{"formula": "NbSe2", "sg": "P6_3/mmc", "case": "germanium atom occupying a niobium lattice site (GeNb) (site 1 of 2), 1 out of 12", "xc": "HSE06+D3(BJ)", "remark": "doubtful: it includes the strain energy of another functional's geometry", "substitution energy [eV]": 3.24}
{"formula": "2H-NbS2", "case": "rhodium atom occupying a niobium lattice site (RhNb), 1 out of 8", "xc": "HSE06+D3(BJ)", "remark": "doubtful: it includes the strain energy of another functional's geometry", "substitution energy [eV]": 1.31}
{"formula": "RuCu3O6", "sg": "R-3", "case": "rhodium atom occupying a ruthenium lattice site (RhRu) (site 1 of 2), 1 out of 4", "xc": "PBEsol", "remark": "doubtful", "substitution energy [eV]": 0.96}
{"formula": "CaN6", "sg": "Fddd", "case": "arsenic atom occupying a nitrogen lattice site (AsN) (2-fold site), 1 out of 36", "xc": "vdW-DF3-opt1", "remark": "doubtful: it includes the strain energy of another functional's geometry", "substitution energy [eV]": 3.25}
{"formula": "perovskite CdSnO3", "case": "germanium atom occupying a tin lattice site (GeSn), 1 out of 8", "xc": "mBEEF", "remark": "doubtful: it includes the strain energy of another functional's geometry", "substitution energy [eV]": 0.58}
{"formula": "AgAlSiSe4", "sg": "I-4", "case": "mercury atom occupying a silver lattice site (HgAg), 1 out of 5", "xc": "LDA", "remark": "doubtful: it includes the strain energy of another functional's geometry", "substitution energy [eV]": 1.26}
{"formula": "ScS", "sg": "P6_3/mmc", "case": "titanium atom occupying a scandium lattice site (TiSc), 1 out of 18", "xc": "HSE06", "remark": "doubtful: it includes the strain energy of another functional's geometry", "substitution energy [eV]": 0.86}
{"formula": "SrLaPd2As2", "sg": "P-3m1", "case": "barium atom occupying a strontium lattice site (BaSr), 1 out of 4", "xc": "r²SCAN", "substitution energy [eV]": 0.09}
{"formula": "tetragonal Sr2NiWO6", "case": "copper atom occupying a nickel lattice site (CuNi), 1 out of 4", "xc": "PBEsol", "remark": "doubtful: the cell isn't fully relaxed", "substitution energy [eV]": 0.67}
{"formula": "Hg2ZnTe3", "sg": "P3m1", "case": "indium atom occupying a mercury lattice site (InHg) (site 1 of 2), 1 out of 8", "xc": "PBEsol", "substitution energy [eV]": 0.17}
{"formula": "ordered AlP0.25As0.75", "sg": "Pmn2_1", "case": "zinc atom occupying an aluminum lattice site (ZnAl) (site 3 of 4), 1 out of 16", "xc": "r2SCAN+D3(BJ)-ATM", "remark": "doubtful: it includes the strain energy of another functional's geometry", "substitution energy [eV]": 1.63}
{"formula": "RhTe6Br3", "sg": "R-3c", "case": "sulfur atom occupying a bromine lattice site (SBr), 1 out of 12", "xc": "HSE06+D3(BJ)", "remark": "doubtful: it includes the strain energy of another functional's geometry", "substitution energy [eV]": 1.68}
{"formula": "TiMo3Se8", "sg": "P-6m2", "case": "arsenic atom occupying a selenium lattice site (AsSe) (site 2 of 4), 1 out of 24", "xc": "r²SCAN", "remark": "doubtful: it includes the strain energy of another functional's geometry", "substitution energy [eV]": 1.51}
{"formula": "Cs2Rb2HgBi2", "sg": "R-3m", "case": "tellurium atom occupying a bismuth lattice site (TeBi), 1 out of 8", "xc": "PBEsol", "substitution energy [eV]": -0.66}
{"formula": "RhCo7", "sg": "Fm-3m", "case": "platinum atom occupying a rhodium lattice site (PtRh), 1 out of 4", "xc": "r²SCAN", "substitution energy [eV]": -0.18}
{"formula": "PtTe2", "sg": "P-3m1", "case": "boron atom occupying a platinum lattice site (BPt), 1 out of 18", "xc": "r²SCAN", "substitution energy [eV]": 3.08}